First-principles data

DFT-r2SCAN run on Ca3SiO in Imma, Ta atom occupying a Ca lattice site (10-fold site), 1 in 18 (remark: doubtful) finished: max. atomic spin moment ms = 1.239 Bohr magnetons
PBEsol+U run on SrAgCrTe3(001) surface in P2_1/m, 9.4 Å film finished: max. atomic spin moment ms = 3.877 Bohr magnetons
GAM run on MnS2O6F2 in P-3 finished: max. atomic spin moment ms = 4.613 Bohr magnetons
MN15-L run on K2MnH6 in Fm-3m, Bi atom occupying a Mn lattice site, 1 in 4 finished: max. atomic spin moment ms = 3.630 Bohr magnetons
DFT-PBEsol run on PrAsTe in Pnma finished: max. atomic spin moment ms = 1.992 Bohr magnetons
DFT-r2SCAN run on Al4B3P3As4 in R3m, neutral P vacancy defect (site 1 of 3), 56-atom cell finished: max. atomic spin moment ms = 0.093 Bohr magnetons
MS-PBEl run on V3CoGaSe8 in R3m finished: max. atomic spin moment ms = 1.460 Bohr magnetons
vdW-DF run on α-Cu3V2O8 in P-1 (remark: doubtful: the moment doesn't fit the electron count, so bands are partly filled on this k-mesh) finished: max. atomic spin moment ms = 0.530 Bohr magnetons
rVV10 run on orthorhombic CuGeO3 in Pmma, Cr atom occupying a Ge lattice site, 1 in 6 (remark: not the ground state) finished: max. atomic spin moment ms = 1.171 Bohr magnetons
DFT-PBEsol run on K2NiF4(001) surface in I4/mmm, 13.0 Å film (remark: not the ground state) finished: max. atomic spin moment ms = 1.647 Bohr magnetons
N12 run on SmCuO2(11-20) surface in R-3m, 3.6 Å film finished: max. atomic spin moment ms = 5.135 Bohr magnetons
HSE12s run on MgVO3 in Cmcm, (010) surface, 10.1 Å film finished: max. atomic spin moment ms = 0.800 Bohr magnetons
DFT-PBEsol run on K3CrH6(110) surface in Fm-3m, 8.9 Å film finished: max. atomic spin moment ms = 2.234 Bohr magnetons
mBJ run on GaAl3As4 in P3m1, neutral Ga-on-As antisite (site 4 of 4), 32-atom cell finished: max. atomic spin moment ms = 0.000 Bohr magnetons
DFT-PBEsol run on K2NaCrH6 in Fm-3m, (110) surface, 11.4 Å film finished: max. atomic spin moment ms = 2.871 Bohr magnetons
DFT-HSE06 run on MnOF2(010) surface in P2_1/c, 7.4 Å film finished: max. atomic spin moment ms = 4.137 Bohr magnetons